Calculated properties

With r2SCAN+rVV10, we obtain for TlZr₂AsSe₂ (space group R3̄m) a D_calc of 7.21 g/cm3, an energy above the lowest-energy combination of other phases of -4 meV atom⁻¹, a cohesive energy E_c of 5.06 eV/atom and a total density of states (TDOS) at E_F of 0.25 per eV per atom. With r2SCAN+U+rVV10, we obtain for the (110) surface of CuCrO4 (space group Pnma) a surface energy of 0.60 J/m^2. Calculations on BiScO3 (space group R3c) with HSE06 hybrid DFT yield a calculated E_gap of 4.29 eV. Calculations on CsScPt₃ (space group P3̄m1) with r2SCAN+rVV10 yield a D_calc of 7.38 g/cm3, an energy above the lowest-energy combination of other phases of 271 meV atom⁻¹, a cohesive energy E_c of 5.29 eV/atom and a total density of states (TDOS) at E_F of 0.63 per eV per atom. Calculations on CdGa₇Al₇PbAs₁₆ (space group C2) (pair: Cd Ga) with a learned potential yield a minimum MLIP antisite pair formation energy (cells relaxed with the MLIP, not with DFT) of -0.09 eV and a ΔE of the lowest-energy other atomic arrangement vs. the reference crystal by machine-learning force field (minimal cells, or any cell if clearly more stable than the reference, MLFF-relaxed and not DFT-relaxed) of -2 meV atom⁻¹. With r2SCAN meta-GGA, we obtain for TiMnAs (space group Pnma) a maximum local magnetic moment of 2.83 μ_B, a magnetisation μ_0M of 0.55 T, a magnitude of the spin polarization at the Fermi level of 49 % and a lowest energy among non-FM spin configurations, referenced to FM of 58.6 meV per magnetic atom. Calculations on CaHgO₂ (space group P6₃/mmc) with r2SCAN meta-GGA yield a magnetization M of 0.00 μ_B/atom. Calculations on Ta₆B₄C₅ (space group C2/m) with r2SCAN meta-GGA yield a modulus of rigidity (G) of 198 GPa and a Young's modulus of 493 GPa. With r2SCAN meta-GGA, we obtain for CmHf₆N₉ (space group R3̄) a modulus of rigidity (G) of 89 GPa and a Young's modulus of 226 GPa. With r2SCAN meta-GGA, we obtain for NaHf2Ta2Al13Si (space group P4/nmm) a mean atomic volume of 16.8 Å^3/atom. Calculations on the (101̄1) surface of Ti₃Mo₂Ru₂ (space group R3̄m) with r2SCAN meta-GGA yield a workfunction of 3.75 eV. With the study of doping limits (r2SCAN, against HSE06's band edges), we obtain for rocksalt MgO a p-type Fermi-level pinning energy above the valence-band maximum of 0.13 eV and an n-type doping limit (E_CBM − E_F) of 0.51 eV. With r2SCAN meta-GGA, we obtain for Li₂ThPt₃ (space group P6/mmm) a B_0 of 139 GPa. Calculations on SrAg2O2 (space group I41/amd) with HSE06 hybrid DFT yield a calculated lowest direct bandgap of 2.66 eV and a calculated band gap including spin-orbit coupling of 2.64 eV. Calculations on InGaS2 (space group C2/c) with the study of doping limits (r2SCAN+rVV10, against HSE06's band edges) yield a p-type Fermi-level pinning energy above the valence-band maximum of 0.73 eV. With HSE06 hybrid DFT, we obtain for BiMg8RhSn14O40 (space group Pm) an E_f of -1.83 eV/atom.